Calculated properties

1. KRuO3(10-11) surface (R-3m), 8.9 Å thin film: DFT-r2SCAN density of states within about 0.2 eV of the Fermi level 0.564 states/eV per atom
2. Co2Ge3 (C2/c): DFT-HSE06 density of states within about 0.2 eV of the Fermi level 0.225 states/eV per atom
3. Nb3MoCN2(100) surface (Immm), 4.4 Å thin film: DFT-PBEsol (remark: doubtful) density of states within about 0.2 eV of the Fermi level 0.521 states/eV per atom
4. Au3Ag2Sn2(100) surface (C2/m), 9.9 Å thin film: DFT-HSE06 (remark: doubtful) density of states within about 0.2 eV of the Fermi level 0.291 states/eV per atom
5. Ti2CoPd(110) surface (P4/mmm), 9.9 Å thin film: DFT-PBEsol density of states within about 0.2 eV of the Fermi level 1.196 states/eV per atom, spin polarisation near the Fermi level 2.15 %, largest spin moment on one atom 0.070 μB
6. Ta4WRu, (110) film, about 9 Å thick, with osmium in place of the outermost ruthenium: DFT-HSE06 density of states within about 0.2 eV of the Fermi level 0.492 states/eV per atom
7. Nb3B2(101) surface (P4/mbm), 5.8 Å thin film: DFT-HSE06 density of states within about 0.2 eV of the Fermi level 0.432 states/eV per atom
8. CaAgGe2(010) surface (P21/m), 4.2 Å thin film: vdW-DF2 density of states within about 0.2 eV of the Fermi level 0.775 states/eV per atom
9. MgRu2Sn2(100) surface (P4/mbm), 7.4 Å thin film: DFT-PBEsol density of states within about 0.2 eV of the Fermi level 1.139 states/eV per atom
10. RuPtNi2(100) surface (I-4m2), 7.3 Å thin film: MVS density of states within about 0.2 eV of the Fermi level 1.707 states/eV per atom
11. Ti2WCo3Ge3 (Amm2), (010) surface, 20.9 Å film: HSEsol density of states within about 0.2 eV of the Fermi level 0.204 states/eV per atom, spin polarisation near the Fermi level 63.62 %, largest spin moment on one atom 1.798 μB
12. Ta2VSi2 (P4/mbm): r2SCAN+rVV10 density of states within about 0.2 eV of the Fermi level 0.640 states/eV per atom
13. Pt3CuAl6 (P3m1): r2SCAN+SOC density of states within about 0.2 eV of the Fermi level 0.184 states/eV per atom
14. LaY2In6(10-10) surface (P6/mmm), 14.7 Å thin film: DFT-PBEsol (remark: doubtful) density of states within about 0.2 eV of the Fermi level 0.627 states/eV per atom
15. HfZr2N(11-20) surface (R-3m), 9.6 Å thin film: DFT-r2SCAN density of states within about 0.2 eV of the Fermi level 0.945 states/eV per atom
16. Pt5NiGe3(010) surface (Amm2), 5.8 Å thin film: r2SCAN+rVV10 density of states within about 0.2 eV of the Fermi level 0.510 states/eV per atom
17. SrPd2ZnAl (I-4m2): DFT (LDA) density of states within about 0.2 eV of the Fermi level 0.435 states/eV per atom
18. YNiAl2(100) surface (Cmmm), 8.3 Å thin film: DFT-HSE06 density of states within about 0.2 eV of the Fermi level 0.565 states/eV per atom
19. Ti5Sb (Cmmm): DFT (LDA) density of states within about 0.2 eV of the Fermi level 1.214 states/eV per atom
20. Sc3RuPd2 (P4/mmm), (101) surface, 9.2 Å film: DFT-PBEsol density of states within about 0.2 eV of the Fermi level 0.646 states/eV per atom
21. Au4Cu3 (I4/mmm), (100) surface, 7.3 Å film: DFT-r2SCAN density of states within about 0.2 eV of the Fermi level 0.294 states/eV per atom
22. Pt5Ni4(110) surface (I4/mmm), 17.0 Å thin film: DFT-PBEsol density of states within about 0.2 eV of the Fermi level 1.577 states/eV per atom, spin polarisation near the Fermi level -46.85 %, largest spin moment on one atom 0.797 μB
23. PtNiCu3(010) surface (Imm2), 3.5 Å thin film: PBEsol+SOC density of states within about 0.2 eV of the Fermi level 1.099 states/eV per atom, largest spin moment on one atom 0.351 μB, largest orbital moment on one atom, in size 0.059 μB
24. Mg6Rh2Pd(10-10) surface (P-3m1), 7.8 Å thin film: DFT-PBEsol density of states within about 0.2 eV of the Fermi level 0.411 states/eV per atom